Calculated properties

formula	symmetry	system	functional	result
trigonal Mo2NbS8W	P3m1, No. 156	point defect V(Mo) (q = 0) (site 2 of 2), simulation box of 36 atoms	LDA	electronic density of states near the Fermi level (within about 0.4 eV) 0.432 states/eV per atom
CdSn5O6	Pm	-	LDA	electronic density of states near the Fermi level (within about 0.4 eV) 0.100 states/eV per atom
orthorhombic NiSi2Ti	Pmn21, No. 31	(100) surface plane, 7.6 Å thick film	LDA	electronic density of states near the Fermi level (within about 0.2 eV) 0.437 states/eV per atom
δ′-Ti2N	I41/amd	(110) surface, 7.3 Å film	PBEsol	WF 3.36 eV